Li2TaNbO6 (space group Imm2) | MACE-MPA-0 (machine-learned potential) | lowest zone-center optical phonon frequency (negative if imaginary): -124.5 cm⁻¹
hexagonal AlB2 (space group P6/mmm), -0.5% strain applied along the [0001] axis | HISS | lowest zone-center optical phonon frequency (negative if imaginary): 320.8 cm⁻¹
cubic GeP2 (space group Pa-3), P = 8 GPa | r2SCAN meta-GGA | lowest zone-center optical phonon frequency (negative if imaginary): 102.7 cm⁻¹
orthorhombic Si2CGe (space group Fmm2) | GGA-PBEsol | lowest zone-center optical phonon frequency (negative if imaginary): 151.0 cm⁻¹
orthorhombic GeSe2 (space group Fdd2) | r2SCAN meta-GGA | lowest zone-center optical phonon frequency (negative if imaginary): 22.08 cm⁻¹
tetragonal AgPd5Te (space group P4/mmm) | GGA-PBEsol | lowest zone-center optical phonon frequency (negative if imaginary): 95.58 cm⁻¹ | basal-plane resistivity due to electron-phonon scattering at 300 K: 9.692 μΩ cm | ρph(300 K) along c: 6.880 μΩ cm | dimensionless electron–phonon coupling λel-ph: 0.185 | electronic mean free path at T = 300 K: 16.78 nm
cubic NiWTi2 (space group Fm-3m), +1% strain applied along the [001] axis | EAM (force field) | lowest zone-center optical phonon frequency (negative if imaginary): 173.9 cm⁻¹
hexagonal BiInTi6 (space group P-6m2) | HISS | lowest zone-center optical phonon frequency (negative if imaginary): 80.36 cm⁻¹